Calculated properties

compound  symmetry  system  functional  remark  result
Hf₂TiSSe₅  P3m1, #156  neutral hafnium-site vacancy (V(Hf)) (next to 3 S and 3 Se), relative to the pure elements, supercell of 36 atoms  r2SCAN+D3(BJ)-ATM  doubtful: the cell, or its vacuum, may be too small for this result  defect formation enthalpy ΔH_f 6.97 eV
(112̄0) LaHfAs₂ surface  R3̄m, #166  thickness t = 10.0 Å  r²SCAN  -  WF 3.26 eV
(101̄0) Ca₃RhGa₃Ge₂ surface  P6̄2m, #189  thickness t = 5.9 Å  optB88-vdW  doubtful: it includes the strain energy of another functional's geometry  surface energy 1.10 J/m²
Li₅AgO₄  C2/m, #12  -  GW (G0W0 from r2SCAN)  -  energy at which optical absorption first reaches 10 per micrometre 4.300 eV; reflectance at 589 nm 10.73 %; n at 589 nm 1.974; optical extinction coefficient at a wavelength of 589 nm 0.000; n at 193 nm 1.619; optical extinction coefficient at a wavelength of 193 nm 1.229
MgYPd  P6̄2m, #189  cadmium substitutional on magnesium (Cd(Mg)), 1/9 substitution  r2SCAN+rVV10  -  electronic density of states near the Fermi level (within about 0.4 eV) 0.706 states/eV per atom
CaWO₄  C2/c, #15  niobium substitutional on tungsten (Nb(W)), 1/4 substitution  optPBE-vdW  -  substitution energy 0.73 eV
ScCo₄Al₈  I4/mmm, #139  neutral cobalt-site vacancy (V(Co)), 26-site supercell  HSE06  -  electronic density of states near the Fermi level (within about 0.4 eV) 0.349 states/eV per atom
Pd₄Pt₄In  I4/mmm, #139  -  LDA (VWN)  doubtful: it includes the strain energy of another functional's geometry  mixing energy relative to Pt₈In and Pd₈In in the I4/mmm structure -33.82 meV/atom
(001) tetragonal Na₃SbS₄ surface  -  thickness t = 10.8 Å  r2SCAN+D3(BJ)-ATM  -  electron affinity (EA) 3.90 eV
Hf₃TaSe₄Te₄  Cm, #8  sheet, 1 monolayer  MACE-MPA-0 (machine-learned potential)  doubtful: it includes the strain energy of another functional's geometry  formation energy from the elements -0.96 eV atom⁻¹
tetragonal Cu₂CdGeSe₄  -  mercury substitutional on cadmium (Hg(Cd)), 1/5 substitution  r2SCAN+D3(BJ)  doubtful: it includes the strain energy of another functional's geometry  substitution energy 0.93 eV
(110) fluorite NpO₂ surface  -  thickness t = 5.6 Å  PBEsol  -  magnetization M 1.00 μ_B/atom